First-principles data

According to hybrid DFT (HSE06), a carbon dopant on an oxygen site adjacent to a lanthanum dopant on an aluminum site in α-Al2O3 (charge -1, spin 1/2, about C1 symmetry, nucleus: O with 4 Al at 1.85 to 1.95 Å, 2.67 Å from the atom with the most spin) has a ¹⁷O principal hyperfine coupling constant (smallest in magnitude) of -17.0 MHz, a ¹⁷O principal hyperfine coupling constant (middle by magnitude) of -17.1 MHz, a ¹⁷O A-tensor eigenvalue of largest magnitude of -27.9 MHz and a core-polarisation term of the isotropic ¹⁷O HFCC of 2.40 MHz. At the hybrid DFT (HSE06) level, Al on Ti's site next to interstitial H in rutile TiO2 in P42/mnm (charge +1, spin 1/2, about C1 symmetry, nucleus: O with 1 Al at 1.94 Å and 2 Ti at 2.14 to 2.16 Å, with the most spin) shows a ¹⁷O principal hyperfine coupling constant (smallest in magnitude) of 76.5 MHz, a ¹⁷O principal hyperfine coupling constant (middle by magnitude) of 77.6 MHz, a ¹⁷O A-tensor eigenvalue of largest magnitude of -313 MHz and a core-polarisation term of the isotropic ¹⁷O HFCC of 111 MHz. According to hybrid DFT (HSE06), a lithium dopant on a magnesium site in MgO (charge +1, spin 1, about Cs symmetry, nucleus: O with 5 Mg at 2.07 to 2.15 Å and 1 Li at 2.15 Å, 2.94 Å from the atom with the most spin) (remark: HSE06, which gave the structure, may spread the hole too far) has a ¹⁷O principal hyperfine coupling constant (smallest in magnitude) of 4.41 MHz, a ¹⁷O principal hyperfine coupling constant (middle by magnitude) of 8.04 MHz, a ¹⁷O A-tensor eigenvalue of largest magnitude of -39.0 MHz and a core-polarisation term of the isotropic ¹⁷O HFCC of 14.2 MHz. At the hybrid DFT (HSE06) level, a phosphorus dopant on a silicon site adjacent to an yttrium dopant on a zirconium site in zircon (ZrSiO4) (charge +1, spin 1/2, about Cs symmetry, nucleus: O with 1 Si at 1.69 Å, 1 Zr at 2.28 Å and 1 Y at 2.50 Å, with the most spin) shows a ¹⁷O principal hyperfine coupling constant (smallest in magnitude) of 66.3 MHz, a ¹⁷O principal hyperfine coupling constant (middle by magnitude) of 67.0 MHz, a ¹⁷O A-tensor eigenvalue of largest magnitude of -270 MHz and a core-polarisation term of the isotropic ¹⁷O HFCC of 94.2 MHz.